Computed values

Task: estimate the r²SCAN result for ZrTi2N3 (Immm).
Answer: DOS near E$_{F}$ (about ±0.2 eV) 0.413 states/eV per atom

Q: What does PBEsol+D3(BJ) give for a (111) film of LiZn (ca. 11 Å thick, outermost lithium exchanged for copper)?
A: The DOS near E$_{F}$ (about ±0.2 eV) is 0.381 states/eV per atom.

Task: estimate the LDA result for a sheet of HfSeTe (P3m1) (1-layer).
Answer: DOS near E$_{F}$ (about ±0.2 eV) 0.235 states/eV per atom

Q: What does r²SCAN give for VWSi4 (C2/m)?
A: The DOS near E$_{F}$ (about ±0.2 eV) is 0.307 states/eV per atom.

Q: What does r²SCAN give for the (010) surface of Hf$_{2}$TiMoC$_{4}$ (C2/m) (t$_{film}$ = 7.9 Å)?
A: The DOS near E$_{F}$ (about ±0.2 eV) is 0.311 states/eV per atom.

Q: What does GGA-PBE give for the (110) surface of manganese (Fm$\bar{3}$m) (t$_{film}$ = 13.5 Å) (remark: doubtful)?
A: The DOS near E$_{F}$ (about ±0.2 eV) is 1.421 states/eV per atom.

Q: What does GGA-PBE give for the (010) surface of CoNiCuSn (P2$_{1}$/m) (t$_{film}$ = 6.4 Å)?
A: The DOS near E$_{F}$ (about ±0.2 eV) is 0.985 states/eV per atom, the degree of spin polarisation around E$_{F}$ is -50.55 % and the max. atomic spin moment m$_{s}$ is 1.511 μ_B.

Q: What does GGA-PBE give for LiPt (P$\bar{6}$m2)?
A: The DOS near E$_{F}$ (about ±0.2 eV) is 0.314 states/eV per atom and the mean Fermi velocity ⟨v$_{F}$⟩ is 8.582 10⁵ m/s.

Task: estimate the LDA result for W$_{2}$Mo (C2/m).
Answer: DOS near E$_{F}$ (about ±0.2 eV) 0.522 states/eV per atom

Q: What does GGA-PBEsol give for the (010) surface of TiPtNiAl$_{3}$ (Amm2) (t$_{film}$ = 3.9 Å)?
A: The DOS near E$_{F}$ (about ±0.2 eV) is 0.768 states/eV per atom.

Q: What does GGA-PBE give for the (010) surface of WMo (Cmmm) (t$_{film}$ = 9.0 Å) (remark: doubtful)?
A: The DOS near E$_{F}$ (about ±0.2 eV) is 0.949 states/eV per atom.

Q: What does revPBE give for fcc Ir (Fm-3m)?
A: The DOS near E$_{F}$ (about ±0.2 eV) is 0.990 states/eV per atom and the mean Fermi velocity ⟨v$_{F}$⟩ is 7.410 10⁵ m/s.

Q: What does GGA-PBEsol give for the (110) surface of rock-salt tin arsenide (t$_{film}$ = 8.1 Å) (remark: doubtful)?
A: The DOS near E$_{F}$ (about ±0.2 eV) is 0.550 states/eV per atom.

Task: estimate the r²SCAN result for the (0001) surface of LuAl$_{3}$ (P6$_{3}$/mmc) (t$_{film}$ = 9.2 Å).
Answer: DOS near E$_{F}$ (about ±0.2 eV) 0.611 states/eV per atom

Task: estimate the GGA-PBE result for SrAg$_{2}$ (Imma).
Answer: DOS near E$_{F}$ (about ±0.2 eV) 0.366 states/eV per atom

Task: estimate the RPBE result for the (11$\bar{2}$0) surface of Si$_{3}$C (R3m) (t$_{film}$ = 6.8 Å).
Answer: DOS near E$_{F}$ (about ±0.2 eV) 0.256 states/eV per atom